| Compound | Space group | Case | Theory | Remark | Highest-frequency Γ mode without LO–TO splitting [cm^-1] |
|---|---|---|---|---|---|
| PbSe | - | 2D form, +2.4% biaxial strain in its plane | optB88-vdW | without LO-TO splitting | 170 |
| AgCu2Ni | F-43m | - | SevenNet-0 (machine-learned potential) | without LO-TO splitting | 213 |